At the r2SCAN+rVV10 level, Au1 Ba1 Ho1 Te3 [Cmcm] shows an effective mass of holes in the a direction of 0.18 mₑ, a hole mass parallel to the c-axis of 0.69 mₑ and a mh* (∥ b) of 0.87 mₑ.
According to r2SCAN+U, Ba1 Mn1 Np1 O5 [C2/c] has a valence-band hole effective mass at an angle of 11° to the reciprocal axis a* of 1.4 mₑ, a mh* (∥ b) of 3.3 mₑ and a hole effective mass at 11° from the c axis of 7.7 mₑ.
At the r2SCAN+U level, Na2Li2CoTeO6 [C2] shows an effective mass of holes in the a direction of 3.8 mₑ and a mh* (∥ b) of 4.5 mₑ.
According to r2SCAN+rVV10, C12H16N2O4Se [C2] has a mh* (⊥ bc plane) of 2.0 mₑ, a hole mass parallel to the c-axis of 8.7 mₑ and a mh* (∥ b) of 19 mₑ.